DFT results

Sc2TeSe (R-3m) / PET-OMAD-S (machine-learned potential) / formation enthalpy -1.46 eV/atom
BNU(1 0 0) slab (Cmcm), 3.5 Å thin film / HSE06 hybrid DFT / WF 3.19 eV
CaMg2La (Fm-3m), Ti substituting for Ca, 1 in 8 / BEEF-vdW / density of states N(E) averaged over approximately E$_F$ ± 0.4 eV 0.966 states/eV per atom / spin polarization ratio near the Fermi energy 1.19 % / total magnetic moment per cell 2.07 Bohr magnetons / maximum spin magnetic moment on a single atom 1.372 Bohr magnetons
PPt$_6$Y$_2$ (R$\bar{3}$m) / r2SCAN+SOC / density of states N(E) averaged over approximately E$_F$ ± 0.2 eV 0.323 states/eV per atom